First-principles data

trigonal Nb4Mo10P7S14 (P321, no. 150)
functional: r²SCAN
net magnetization: 0.00 μ_B/atom

cubic CaY2O4 (Fd-3m, no. 227), hydrogen interstitial
functional: derived from the study of a defect (r2SCAN, against HSE06's band edges), and from the study of self-trapping (r2SCAN, with the carrier's self-interaction removed)
energy to replace an electron hole with H⁺: -1.27 eV

tetragonal TaIn (P4/nmm, no. 129), without spin polarization
functional: r²SCAN
mean atomic volume: 20.4 Å^3/atom

orthorhombic Ca2BiO2(AsO4) (Cmc2_1, no. 36)
functional: r²SCAN
G: 32 GPa
Young's modulus (Y): 84 GPa

orthorhombic MgZn(CN2)2 (I2_12_12_1, no. 24)
functional: r²SCAN
G: 20 GPa
Young's modulus (Y): 55 GPa

Sr2Ni (P-3m1)
functional: r2SCAN+rVV10
calculated energy band gap: 0.00 eV

tetragonal Hf3TaNi4GaSn3 (P-42m, no. 111)
functional: HSE
calculated energy band gap: 0.61 eV

tetragonal CsScO2 (P4/nmm, no. 129)
functional: r²SCAN
net magnetization: 0.00 μ_B/atom

monoclinic Li3CuHgZnSnSiS8 (P2, no. 3)
functional: r²SCAN
net magnetization: 0.00 μ_B/atom

cubic PaIrSn (F-43m, no. 216)
functional: HSE
calculated energy band gap: 0.89 eV

monoclinic BaTi5O11 (P2_1/c, no. 14)
functional: r2SCAN (on a learned potential's structures, which DFT didn't relax again where its forces were small, with any size correction from that potential's own relaxations)
E_m (Cu_i, lowest-barrier path): 1.07 eV

hexagonal TlLaO3(21-30) slab (P6_3cm, no. 185)
functional: r²SCAN
surface energy γ: 0.77 J m⁻²